rhombohedral Sb<sub>2</sub>Te<sub>3</sub>, Si at the Te position, at the 3a Wyckoff position with 6 Sb nearest neighbours, average distance 3.17 Å
functional: DD-RSH-CAM
nearest-neighbor Si-Sb distance (charge state -2): 2.83 angstrom
Si displacement from the ideal lattice site, charge state -2: 0.01 angstrom